Computed values

[DFT (PBEsol)] Y2Ni2Ge (yttrium nickel germanide), thin (100)-oriented layer, approximately 8 Å thick, indexed in the ordered unit cell, with Cu on the outermost Ni sites: workfunction = 3.75 eV